Simulation summary

Within r2SCAN+SOC, a Pd dopant on a Rh site (site 2 of 4) in Ca3Rh8In [R3m, no. 160] (1/32 substitution) is found to have an electronic DOS in a window of about ±0.4 eV centered on the Fermi energy of 0.920 states/eV per atom.

Within HSE06, a vanadium dopant on a Ti site in A15 Ti3Pt (1/24 substitution) is found to have an electronic DOS in a window of about ±0.4 eV centered on the Fermi energy of 0.796 states/eV per atom.

Within HSE06, PuSi [Pnma] is found to have an electronic DOS in a window of about ±0.4 eV centered on the Fermi energy of 0.315 states/eV per atom, a spin polarization around the Fermi energy of 14.95 % and a max. atomic spin moment m_s of 5.075 Bohr magnetons.

Within LDA, W3Ga [Pm-3n] is found to have an electronic DOS in a window of about ±0.4 eV centered on the Fermi energy of 0.399 states/eV per atom.

Within r2SCAN, Pd2Bi [Cmc2_1, no. 36] is found to have an electronic DOS in a window of about ±0.4 eV centered on the Fermi energy of 0.349 states/eV per atom.

A neutral Ti antisite on the P site in Ti5P3 [P6_3/mcm, no. 193] (32-atom supercell) was studied in r2SCAN, where its electronic DOS in a window of about ±0.4 eV centered on the Fermi energy equals 0.774 states/eV per atom.

SrZnSi [P6_3/mmc, no. 194] was studied in HSE06 (remark: doubtful: the average over energy may be far from the value at the Fermi level itself, and can even change the other way), where its electronic DOS in a window of about ±0.4 eV centered on the Fermi energy equals 0.159 states/eV per atom.

Within PBEsol, a N dopant on an O site in ordered Ga0.5Al0.5O [R-3m, no. 166] (1/14 substitution) is found to have an electronic DOS in a window of about ±0.4 eV centered on the Fermi energy of 0.103 states/eV per atom.

Within r2SCAN+SOC, a neutral Sc vacancy (3-fold site) in Sc3GeN2 [P63/mmc] (36-atom cell) is found to have an electronic DOS in a window of about ±0.4 eV centered on the Fermi energy of 0.202 states/eV per atom.

A neutral In antisite on the Pd site in Sc4RhPd2In [R-3m, no. 166] (32-atom supercell) was studied in HSE12s, where its electronic DOS in a window of about ±0.4 eV centered on the Fermi energy equals 0.460 states/eV per atom.

A W dopant on a Ta site in Ti3TaIn2C2 [P3m1, no. 156] (1/4 substitution) was studied in HSE06, where its electronic DOS in a window of about ±0.4 eV centered on the Fermi energy equals 0.237 states/eV per atom.

Within HSE12s, a Nb dopant on a Sc site in YScRhNi [F-43m, no. 216] (1/8 substitution) is found to have an electronic DOS in a window of about ±0.4 eV centered on the Fermi energy of 0.526 states/eV per atom.

A neutral Co antisite on the Pt site in CoPtGe2 [P2_1/m, no. 11] (32-atom supercell) was studied in MS-B86bl, where its electronic DOS in a window of about ±0.4 eV centered on the Fermi energy equals 0.332 states/eV per atom.

Pt2Al3 [P-3m1] was studied in r2SCAN+rVV10, where its electronic DOS in a window of about ±0.4 eV centered on the Fermi energy equals 0.176 states/eV per atom.

Within r2SCAN, Mg2RuCoSb2 [C2/c, no. 15] is found to have an electronic DOS in a window of about ±0.4 eV centered on the Fermi energy of 0.487 states/eV per atom, a spin polarization around the Fermi energy of 2.93 % and a max. atomic spin moment m_s of 0.832 Bohr magnetons.

Within optB86b-vdW, a neutral vacant Sn site (site 4 of 4) in ordered SnS1.75Te0.25 [Pm, no. 6] (24-atom supercell) is found to have an electronic DOS in a window of about ±0.4 eV centered on the Fermi energy of 0.101 states/eV per atom.